First-principles data

compound & case & theory & remark & enthalpy barrier at 298 K with respect to the free reactants on the singlet potential energy surface [kJ/mol] \\
\hline
gas-phase reaction Mo(cyclo[CH2CHCHCHCHCHCH])(CO)2 + Si(NH2)4 → MoH(cyclo[CH2CHCHCHCHCHCH])(NHSi(NH2)3)(CO)2 & second reactant: a molecular model of an amino group; surface modeled: silicon nitride & ωB97M-V//ωB97X-D3(BJ) & not checked against measurements & 27.0 \\
reaction of Rh(CH$_2$CHCH$_2$)$_3$ with SiH$_4$ to form Rh(CH$_2$CHCH$_2$)$_2$(SiH$_3$) and CH$_3$CHCH$_2$ in the gas phase & - & PW6B95-D3(BJ)//ωB97X-D3(BJ) & not checked against measurements; part of the path wasn't followed, so the barrier may be higher & 57.0 \\